First-principles data

Calculations on rhombohedral MgPb<sub>2</sub>Sn<sub>2</sub>S<sub>5</sub> (space group R3m, rhombohedral) with LDA yield a density of electronic states g(E) within roughly 0.2 eV on either side of the Fermi level of 0.022 states/eV per atom.